[r²SCAN] orthorhombic TiPN₃ (space group Amm2, no. 38), point defect O_N (next to 1 P), substitution level 1/18 (remark: doubtful): net μ_spin per cell = 0.333 μ_B, largest single-site spin moment (m_max) = 0.058 μ_B
[GGA-PBEsol] zinc-blende ZnS, neutral point defect v_Zn, calculated in a cell of 32 atoms (remark: doubtful: the moment doesn't fit the electron count, so bands are partly filled on this k-mesh): net μ_spin per cell = 0.877 μ_B, largest single-site spin moment (m_max) = 0.084 μ_B